First-principles data

tetragonal ZnTl2GeS4 (I-42m, No. 121); PET-MAD-S 1.6 (machine-learned potential); volume 23.9 Å³/atom
GaAl$_{2}$BP$_{4}$ (R3m); PBEsol; volume 18.1 Å³/atom
TiTa4 (R-3m); MACE-MPA-0 (machine-learned potential); volume 18.0 Å³/atom
Lu$_{2}$HfN$_{3}$ (P$\bar{3}$m1); HSE06; volume 12.7 Å³/atom
MgNaN (Ama2); PBEsol; volume 17.0 Å³/atom
Pb$_{4}$SnTe$_{5}$ (R$\bar{3}$m); r2SCAN+rVV10; volume 33.7 Å³/atom
Zr2RuSi2 (Immm), -1% uniaxial strain along [001]; r2SCAN; volume 16.6 Å³/atom
Mg2CdZn2Se5 (I-4m2); OFR2; volume 24.8 Å³/atom